Compound; Symmetry; System; Theory; Remark; Result
4H-SiC; -; As interstitial (As(i)), in the most stable geometry along its diffusion pathway; hybrid DFT (HSE06); "a rival form or path lies close; the supercell may bias an open shell's anisotropy; not checked against measurements"; "lowest eigenvalue of the elastic dipole tensor in charge state +1, with the Fermi level at the VBM (positive for lattice expansion) 33.2 eV; intermediate principal double-force moment of the defect (elastic dipole, positive = expansive), charge +1, Fermi level at the top of the valence band 33.7 eV; elastic dipole tensor, max. principal value (q = +1, E_F at VBM, > 0 for expansion) 53.8 eV"
CoSi; P213, no. 198; V_Si–F complex, fluorine with 6 Co and 3 Si in its coordination shell; DFT (r2SCAN); -; "partial charge on fluorine from Bader analysis -0.72 e; QTAIM atomic basin volume of F 8.6 Å3"